DFT results

1. monoclinic YGeS3 [P21/c, no. 14]: HSE06 calculated minimum vertical gap between the valence and conduction bands 2.94 eV, calculated electronic band gap Eg with SOC included 2.80 eV